r2SCAN+SOC gives holes in Ba3NF3 (P21/m) (remark: The undoped crystal's own electrons and holes change the coefficient by 10 μV/K or more up to 10¹⁸ per cm³ at 900 K, and the second set's often at heavier doping and lower temperature too. Those values hang on the gap, and on giving electrons and holes the same relaxation time. r2SCAN usually makes a gap too narrow. HSE06 gives these bands a gap of 2.27 eV) a S (300 K, doping 1e+18 cm⁻³) of 723 μV/K, a S (300 K, doping 1e+19 cm⁻³) of 525 μV/K, a S (300 K, doping 1e+20 cm⁻³) of 327 μV/K and a S (300 K, doping 1e+21 cm⁻³) of 138 μV/K.
r2SCAN+rVV10 predicts that Ge2SbSe3 (#11) has a square root of the a-axis mean-square displacement of Ge at 298 K of 0.156 Å, an rms vibrational amplitude of Ge in the b direction at 298 K of 0.116 Å, an rms displacement of Ge along c at 298 K of 0.152 Å, a square root of the a-axis mean-square displacement of Sb at 298 K of 0.157 Å, an rms vibrational amplitude of Sb in the b direction at 298 K of 0.101 Å and an rms displacement of Sb along c at 298 K of 0.158 Å.